Within r²SCAN+rVV10, MeCHO adsorbed on amorphous SiO2 with 4.1 OH per nm² (molecular adsorption, coverage 0.69 nm⁻²) (remark: one small patch, and a learned potential made the glass; the surface is metastable, as it has a lower form; at best metastable, as a reacted form is lower in r2SCAN+rVV10) is found to have a shortest hydrogen bond (O-H···O, from the surface's H to the acceptor) of 1.72 Å, a largest change in C-C bond length on adsorption of -0.019 Å, a largest change in C-O bond length on adsorption of 0.019 Å and a largest change in C-H bond length on adsorption of -0.009 Å. Within HSE06 on r²SCAN geometries, a Ga atom (bonded to 4 O; 2.71 Å from the defect) at an O vacancy (charge +2; the missing O was bonded to 1 In and 2 Zn; nearest metals In at 2.2 Å, Zn at 2.4 Å, Zn at 2.5 Å, Ga at 2.7 Å and Ga at 2.8 Å) in InGaZnO₄ with an amorphous structure (remark: such values missed their lab check; a learned potential made the glass) is found to have a quadrupole coupling C_Q of ⁷¹Ga of 26.0 MHz.